We ran HSE06 on LuCo4Ga [F-43m] and found that its total magnetic moment per atom is 1.20 μB per atom.

We ran LDA on W2IrRu [P4/mmm] and found that its E_f is -0.12 eV atom⁻¹.

When ordered Mg0.2Cd0.4Zn0.4Se [I-4m2] is calculated with r²SCAN (remark: without LO-TO splitting), the ω_max(Γ) is 321 1/cm.

When Cd2OS [P3m1] (P = 2 GPa) is calculated with HSE06, the calculated smallest direct gap is 0.569 eV.